BeTe(001) covered by ErSb by r²SCAN -> interface energy 0.256 J/m²